Relaxed structures from a DFT study of interstitial O at the Si core of the 90° Shockley partial in SiC (F-43m)

They can include metastable forms and reference structures, such as a clean host or a free molecule. Learned potentials proposed many of the starting structures, and made any amorphous part.

The defect in the dipole's cell (C288OSi288, charge +2), relaxed in r2SCAN:
577
Lattice="15.0888 -15.1411 0.0158 16.9147 15.1411 -0.0209 0 0 12.3218" pbc="T T T"
Si 17.448 -12.279 0.011
Si 13.833 -9.775 0.008
C 8.443 -7.88 0.016
C 13.822 -7.879 0.007
Si 15.607 -7.252 0.006
Si 20.907 -7.256 0.004
C 15.645 -5.361 0.005
C 20.928 -5.386 0.006
Si 22.701 -4.788 0.023
Si 6.583 -4.722 0.011
Si 17.435 -4.734 0.003
C 22.754 -2.904 0.023
C 27.843 -2.917 0.005
C 6.488 -2.836 0.006
Si 2.868 -2.206 0.005
Si 14.049 -2.193 0
C 2.637 -0.309 0.006
C 14.319 -0.304 0
Si 5.916 0.38 0.029
Si 11.279 0.545 0.001
C 16.295 2.216 -0.003
C 27.268 2.159 0.003
C 5.852 2.263 -0.003
C 11.141 2.364 -0.005
Si 18.097 2.845 -0.007
Si 12.886 2.937 0
C 18.161 4.734 -0.001
C 23.552 4.682 0.027
C 12.888 4.785 0.004
Si 25.353 5.33 0.003
Si 9.345 5.39 -0.003
Si 14.651 5.392 0.001
Si 19.956 5.352 0.003
C 9.34 7.238 0.002
C 19.966 7.249 0
C 14.642 7.263 0.005
Si 11.105 7.854 0.021
Si 16.406 7.892 -0.002
Si 21.752 7.877 0.005
C 11.08 9.713 0.047
C 16.362 9.778 -0.007
C 21.719 9.778 -0.005
Si 12.826 10.356 0.004
Si 18.124 10.408 -0.01
Si 23.548 2.755 0.063
Si 24.523 -2.325 0.168
C 25.057 -0.501 0.603
C 26.589 -0.494 1.313
Si 8.56 0.468 1.298
C 13.05 -12.933 1.542
Si 14.807 -12.292 1.547
C 14.737 -10.404 1.547
C 20.026 -10.363 1.536
Si 16.502 -9.768 1.547
C 11.129 -7.881 1.548
C 16.491 -7.884 1.545
C 21.776 -7.883 1.543
Si 12.928 -7.251 1.548
Si 18.261 -7.251 1.545
C 18.294 -5.371 1.543
C 7.544 -5.301 1.547
C 12.965 -5.345 1.548
Si 20.069 -4.755 1.546
Si 9.361 -4.67 1.515
Si 14.774 -4.728 1.546
C 20.152 -2.872 1.539
C 14.882 -2.833 1.547
C 9.396 -2.735 1.464
Si 16.705 -2.204 1.539
Si 11.331 -2.147 1.514
C 22.176 -0.384 1.488
C 16.948 -0.318 1.528
Si 18.775 0.311 1.498
Si 30.168 0.314 1.503
C 3.246 2.231 1.534
C 13.672 2.231 1.545
C 18.97 2.199 1.528
C 8.454 2.295 1.491
Si 26.269 2.727 1.55
Si 20.804 2.803 1.532
Si 4.961 2.917 1.529
Si 10.227 2.927 1.535
Si 15.453 2.858 1.542
C 15.505 4.741 1.542
C 20.851 4.708 1.541
C 26.245 4.668 1.538
C 10.222 4.775 1.537
Si 6.691 5.409 1.521
Si 11.997 5.382 1.546
Si 17.285 5.37 1.54
C 22.667 7.25 1.548
C 17.292 7.26 1.54
Si 13.75 7.874 1.546
Si 19.071 7.887 1.539
C 13.711 9.749 1.547
C 19.035 9.784 1.534
Si 15.46 10.395 1.534
Si 20.81 10.42 1.534
C 15.367 12.281 1.52
Si 17.103 12.928 1.519
C 16.89 14.822 1.505
Si 11.13 -9.802 1.551
Si 23.547 -7.292 1.554
Si 7.543 -7.238 1.559
C 23.543 -5.448 1.56
Si 25.292 -4.838 1.625
C 3.806 -2.822 1.554
Si 21.927 -2.274 1.553
Si 26.964 -2.329 1.553
Si 5.577 -2.152 1.566
C 5.25 -0.26 1.62
C 11.752 -0.266 1.561
Si 3.435 0.347 1.576
Si 13.543 0.344 1.567
Si 22.657 5.325 1.566
C 11.988 7.24 1.556
C 25.263 -2.996 1.713
C 24.387 2.107 1.654
Si 23.923 0.231 1.868
C 9.106 -0.283 2.914
Si 8.59 -2.124 3.04
C 29.277 -0.336 3.004
Si 21.348 0.266 3.018
Si 27.398 0.265 2.959
Si 7.576 2.958 3.039
C 15.706 -12.925 3.087
Si 17.449 -12.28 3.093
C 12.05 -10.418 3.088
C 17.392 -10.4 3.088
Si 13.831 -9.779 3.086
Si 19.143 -9.754 3.086
C 8.442 -7.883 3.096
C 13.822 -7.883 3.086
C 19.132 -7.888 3.086
Si 15.607 -7.255 3.085
Si 20.895 -7.272 3.085
Si 10.235 -7.231 3.086
C 15.646 -5.365 3.084
C 20.905 -5.419 3.086
C 10.253 -5.298 3.077
Si 22.671 -4.847 3.092
Si 12.077 -4.699 3.085
Si 17.434 -4.737 3.083
Si 6.645 -4.646 3.091
C 22.678 -3.022 3.088
C 17.538 -2.85 3.08
C 27.846 -2.904 3.1
C 12.155 -2.791 3.088
C 6.636 -2.663 3.086
Si 2.848 -2.204 3.086
Si 14.027 -2.192 3.089
Si 19.331 -2.226 3.077
C 2.591 -0.311 3.087
C 14.3 -0.308 3.114
C 19.553 -0.338 3.056
Si 0.799 0.324 3.069
Si 16.12 0.325 3.085
Si 10.877 0.369 3.083
C 11.028 2.243 3.071
C 16.296 2.212 3.08
C 21.664 2.155 3.095
C 27.243 2.164 3.062
C 5.821 2.353 3.068
Si 18.1 2.841 3.074
Si 29.029 2.822 3.058
Si 12.808 2.864 3.08
C 12.851 4.737 3.084
C 18.165 4.734 3.078
C 23.549 4.681 3.127
C 7.581 4.801 3.05
Si 25.353 5.326 3.085
Si 9.347 5.397 3.076
Si 14.627 5.367 3.082
Si 19.962 5.356 3.081
C 9.341 7.246 3.082
C 14.629 7.244 3.084
C 19.977 7.263 3.078
Si 11.109 7.848 3.103
Si 16.397 7.881 3.079
Si 21.771 7.899 3.083
C 11.09 9.697 3.128
C 16.355 9.768 3.075
C 21.758 9.828 3.073
Si 12.825 10.358 3.093
Si 18.117 10.401 3.071
C 18.015 12.292 3.061
Si 14.46 12.916 3.052
Si 5.987 0.504 3.2
Si 23.537 2.755 3.184
Si 24.358 -2.349 3.265
C 23.847 -0.516 3.729
Si 8.108 0.514 4.273
C 22.311 -0.505 4.403
C 26.734 -0.381 4.544
C 13.033 -12.937 4.62
Si 14.798 -12.296 4.625
C 14.732 -10.407 4.628
C 20.03 -10.365 4.634
Si 11.147 -9.778 4.629
Si 16.498 -9.77 4.627
C 11.138 -7.866 4.626
C 16.488 -7.887 4.627
C 21.779 -7.884 4.625
Si 18.259 -7.256 4.626
Si 23.549 -7.284 4.639
Si 7.542 -7.236 4.635
Si 12.933 -7.244 4.625
C 18.289 -5.38 4.625
C 23.545 -5.433 4.644
C 7.546 -5.3 4.631
C 12.967 -5.344 4.621
Si 20.063 -4.771 4.625
Si 9.359 -4.666 4.63
Si 14.775 -4.73 4.623
C 20.139 -2.898 4.62
C 3.799 -2.833 4.618
C 14.883 -2.84 4.622
C 9.394 -2.73 4.636
Si 21.91 -2.332 4.611
Si 26.958 -2.273 4.63
Si 5.564 -2.152 4.62
Si 16.703 -2.207 4.619
C 16.942 -0.321 4.619
Si 3.4 0.337 4.629
Si 13.439 0.345 4.648
Si 18.752 0.313 4.602
Si 30.139 0.31 4.566
C 3.25 2.229 4.618
C 13.641 2.222 4.623
C 18.956 2.203 4.616
C 8.441 2.318 4.563
Si 15.434 2.849 4.618
Si 20.784 2.817 4.62
Si 26.339 2.807 4.635
Si 4.97 2.915 4.617
Si 10.2 2.907 4.606
C 15.496 4.734 4.621
C 20.844 4.718 4.626
C 26.28 4.713 4.621
C 10.218 4.765 4.612
Si 22.65 5.337 4.647
Si 6.698 5.403 4.603
Si 11.988 5.373 4.627
Si 17.28 5.364 4.618
C 11.987 7.234 4.638
C 17.289 7.254 4.618
C 22.665 7.258 4.628
Si 13.748 7.867 4.626
Si 19.069 7.882 4.618
C 13.713 9.74 4.626
C 19.033 9.778 4.611
Si 15.457 10.394 4.614
Si 20.808 10.415 4.61
C 15.362 12.284 4.599
Si 17.097 12.928 4.597
C 16.871 14.822 4.578
Si 25.301 -4.827 4.683
C 25.278 -2.977 4.738
Si 11.291 -2.152 4.651
C 5.151 -0.284 4.661
C 11.563 -0.265 4.689
C 24.56 2.141 4.738
Si 24.989 0.258 4.951
C 7.813 -0.275 5.993
Si 21.524 0.257 6.045
Si 8.312 -2.136 6.111
C 19.646 -0.342 6.097
C 29.354 -0.34 6.123
Si 16.103 0.324 6.149
Si 27.562 0.264 6.079
Si 6.034 0.366 6.14
C 21.698 2.156 6.135
C 5.877 2.252 6.14
Si 7.591 2.939 6.114
C 7.582 4.786 6.137
Si 18.121 10.403 6.15
C 18.022 12.295 6.141
Si 14.464 12.907 6.14
C 15.705 -12.925 6.167
Si 17.449 -12.279 6.164
C 12.052 -10.411 6.171
C 17.394 -10.397 6.169
Si 13.832 -9.774 6.169
Si 19.147 -9.745 6.167
C 8.443 -7.879 6.176
C 13.822 -7.879 6.166
C 19.14 -7.876 6.169
Si 15.606 -7.253 6.166
Si 20.909 -7.261 6.169
Si 10.238 -7.236 6.168
C 15.645 -5.364 6.164
C 20.93 -5.389 6.17
C 10.265 -5.315 6.161
Si 22.702 -4.79 6.184
Si 6.596 -4.704 6.168
Si 12.087 -4.713 6.164
Si 17.435 -4.737 6.163
C 22.754 -2.906 6.184
C 27.842 -2.918 6.166
C 6.519 -2.805 6.16
C 12.186 -2.817 6.163
C 17.543 -2.849 6.157
Si 2.861 -2.208 6.162
Si 14.034 -2.199 6.162
Si 19.344 -2.224 6.151
C 2.595 -0.316 6.169
C 14.287 -0.314 6.162
Si 0.785 0.323 6.152
C 16.284 2.21 6.157
C 27.267 2.159 6.164
C 11.067 2.338 6.161
Si 18.09 2.842 6.154
Si 23.549 2.755 6.224
Si 29.038 2.833 6.152
Si 12.828 2.898 6.162
C 18.157 4.732 6.16
C 23.552 4.683 6.187
C 12.867 4.761 6.167
Si 25.353 5.331 6.164
Si 9.348 5.391 6.151
Si 14.633 5.378 6.163
Si 19.955 5.352 6.164
C 9.341 7.24 6.16
C 14.635 7.253 6.166
C 19.967 7.251 6.161
Si 11.106 7.853 6.18
Si 16.4 7.885 6.159
Si 21.755 7.882 6.165
C 11.08 9.713 6.207
C 16.359 9.772 6.154
C 21.727 9.788 6.154
Si 12.825 10.355 6.165
Si 24.523 -2.325 6.329
Si 10.896 0.498 6.303
C 25.057 -0.502 6.764
Si 8.784 0.524 7.385
C 26.588 -0.494 7.475
C 9.391 -2.696 7.642
C 22.176 -0.385 7.648
C 8.457 2.329 7.644
C 13.049 -12.933 7.704
Si 14.806 -12.291 7.706
C 14.736 -10.403 7.708
C 20.038 -10.381 7.702
Si 11.129 -9.8 7.713
Si 16.5 -9.767 7.707
C 11.128 -7.879 7.71
C 16.491 -7.883 7.706
C 21.78 -7.898 7.709
Si 12.928 -7.252 7.708
Si 18.261 -7.251 7.707
Si 23.548 -7.296 7.714
Si 7.545 -7.234 7.718
C 23.542 -5.451 7.721
C 12.966 -5.35 7.707
C 18.293 -5.372 7.705
C 7.547 -5.295 7.707
Si 20.069 -4.757 7.708
Si 9.36 -4.651 7.682
Si 14.774 -4.732 7.704
C 20.152 -2.873 7.699
C 3.812 -2.823 7.709
C 14.885 -2.84 7.7
Si 21.928 -2.275 7.713
Si 26.963 -2.33 7.714
Si 5.593 -2.185 7.713
Si 11.331 -2.156 7.693
Si 16.708 -2.206 7.694
C 5.296 -0.291 7.708
C 16.962 -0.321 7.671
Si 3.411 0.349 7.689
Si 13.51 0.333 7.716
Si 18.782 0.31 7.65
Si 30.162 0.313 7.667
C 3.264 2.23 7.691
C 13.651 2.22 7.702
C 18.973 2.198 7.684
Si 26.268 2.728 7.711
Si 20.805 2.803 7.691
Si 4.988 2.902 7.658
Si 15.438 2.852 7.699
Si 10.209 2.96 7.687
C 15.499 4.736 7.702
C 20.852 4.709 7.701
C 26.245 4.669 7.698
C 10.223 4.799 7.704
Si 22.658 5.326 7.726
Si 6.706 5.388 7.684
Si 11.995 5.387 7.706
Si 17.281 5.367 7.7
C 11.99 7.244 7.718
C 17.29 7.257 7.7
C 22.668 7.253 7.708
Si 13.749 7.875 7.707
Si 19.07 7.885 7.699
C 13.711 9.749 7.708
C 19.035 9.783 7.694
Si 15.459 10.394 7.695
Si 20.812 10.416 7.692
C 15.366 12.28 7.681
Si 17.1 12.927 7.678
C 16.879 14.821 7.671
Si 25.291 -4.839 7.785
C 11.733 -0.297 7.751
C 24.388 2.107 7.815
C 25.262 -2.997 7.874
Si 23.924 0.231 8.028
Si 27.397 0.265 9.121
C 15.712 -12.925 9.244
Si 17.453 -12.276 9.245
C 12.049 -10.418 9.248
C 17.394 -10.4 9.246
Si 13.83 -9.779 9.247
Si 19.146 -9.76 9.243
C 13.822 -7.884 9.247
C 19.133 -7.893 9.245
Si 15.606 -7.254 9.246
Si 20.897 -7.278 9.246
Si 10.234 -7.227 9.248
C 15.646 -5.365 9.244
C 20.905 -5.423 9.247
C 10.252 -5.288 9.24
Si 12.083 -4.707 9.246
Si 17.434 -4.736 9.243
C 22.677 -3.023 9.25
C 12.172 -2.808 9.248
C 17.539 -2.848 9.238
C 6.629 -2.686 9.247
Si 2.854 -2.21 9.241
Si 14.044 -2.194 9.241
Si 19.332 -2.225 9.236
Si 8.556 -2.102 9.224
C 2.609 -0.31 9.229
C 14.36 -0.313 9.23
C 19.555 -0.337 9.214
C 29.274 -0.336 9.168
C 8.943 -0.23 9.221
Si 0.799 0.325 9.222
Si 16.15 0.325 9.225
Si 21.349 0.267 9.177
Si 5.778 0.498 9.243
C 16.305 2.213 9.231
C 27.243 2.165 9.223
C 5.857 2.296 9.233
C 11.021 2.257 9.231
Si 18.105 2.843 9.229
Si 29.028 2.822 9.218
Si 7.621 2.903 9.209
Si 12.814 2.869 9.238
C 12.853 4.741 9.246
C 18.167 4.736 9.236
C 7.586 4.761 9.229
Si 25.353 5.327 9.246
Si 9.346 5.397 9.241
Si 14.63 5.369 9.242
Si 19.963 5.356 9.241
C 9.337 7.245 9.247
C 14.631 7.247 9.245
C 19.978 7.263 9.239
Si 16.398 7.883 9.24
Si 21.77 7.897 9.244
C 16.357 9.77 9.235
C 21.757 9.824 9.234
Si 18.118 10.402 9.231
C 18.019 12.294 9.22
Si 14.46 12.916 9.213
C 8.442 -7.881 9.256
Si 22.67 -4.848 9.254
Si 6.644 -4.657 9.252
C 27.845 -2.904 9.261
Si 10.9 0.386 9.252
C 21.666 2.155 9.255
Si 23.538 2.756 9.344
C 23.549 4.682 9.287
Si 11.108 7.848 9.263
C 11.089 9.697 9.289
Si 12.825 10.358 9.253
Si 24.357 -2.35 9.427
C 23.847 -0.516 9.89
C 22.309 -0.505 10.564
C 26.733 -0.381 10.706
Si 13.558 0.345 10.749
Si 30.143 0.311 10.726
C 16.884 14.824 10.737
C 13.036 -12.936 10.78
Si 14.801 -12.296 10.784
C 14.733 -10.407 10.788
C 20.034 -10.374 10.787
Si 11.148 -9.779 10.789
Si 16.498 -9.77 10.787
C 11.139 -7.867 10.785
C 16.488 -7.886 10.787
C 21.78 -7.89 10.787
Si 18.258 -7.255 10.784
Si 23.548 -7.285 10.802
Si 7.544 -7.238 10.797
Si 12.934 -7.246 10.786
C 18.288 -5.378 10.785
C 23.544 -5.434 10.807
C 7.546 -5.301 10.794
C 12.971 -5.347 10.783
Si 20.062 -4.769 10.784
Si 25.3 -4.827 10.844
Si 9.36 -4.658 10.796
Si 14.777 -4.729 10.784
C 20.138 -2.896 10.781
C 3.802 -2.831 10.779
C 14.89 -2.837 10.782
C 9.389 -2.704 10.809
Si 21.909 -2.331 10.772
Si 26.957 -2.273 10.791
Si 5.573 -2.186 10.774
Si 11.333 -2.15 10.802
Si 16.709 -2.203 10.779
C 5.224 -0.289 10.763
C 11.754 -0.268 10.763
C 16.954 -0.317 10.777
Si 18.758 0.315 10.761
Si 3.391 0.353 10.769
C 3.255 2.233 10.771
C 13.673 2.232 10.773
C 18.96 2.205 10.775
C 8.463 2.307 10.783
Si 20.786 2.818 10.78
Si 26.339 2.807 10.796
Si 4.976 2.911 10.797
Si 10.232 2.934 10.777
Si 15.457 2.858 10.771
C 15.507 4.742 10.78
C 20.845 4.719 10.786
C 26.28 4.713 10.781
C 10.224 4.778 10.78
Si 22.651 5.337 10.808
Si 6.702 5.396 10.766
Si 11.998 5.385 10.788
Si 17.288 5.369 10.778
C 11.989 7.241 10.8
C 17.293 7.258 10.779
C 22.665 7.258 10.79
Si 13.752 7.873 10.787
Si 19.071 7.884 10.779
C 13.715 9.743 10.787
C 19.033 9.78 10.771
Si 15.46 10.397 10.774
Si 20.808 10.411 10.772
C 15.366 12.287 10.759
Si 17.102 12.93 10.758
C 25.277 -2.977 10.899
Si 8.526 0.484 10.91
C 24.56 2.141 10.9
Si 24.988 0.258 11.113
Si 21.521 0.258 12.208
Si 27.564 0.264 12.239
C 15.707 -12.925 12.324
C 12.053 -10.411 12.331
C 17.394 -10.397 12.327
Si 19.144 -9.743 12.326
C 19.138 -7.874 12.324
Si 10.24 -7.24 12.327
C 10.27 -5.321 12.317
Si 12.09 -4.714 12.324
C 12.199 -2.813 12.321
C 17.542 -2.845 12.321
Si 8.267 -2.173 12.302
Si 19.343 -2.222 12.313
C 7.559 -0.338 12.279
C 19.642 -0.34 12.262
C 29.358 -0.339 12.282
O 9.687 0.213 12.265
Si 0.803 0.326 12.309
Si 16.124 0.329 12.313
C 21.696 2.156 12.297
Si 29.04 2.832 12.313
Si 7.575 2.945 12.303
C 7.576 4.787 12.308
C 18.027 12.301 12.302
Si 14.466 12.908 12.301
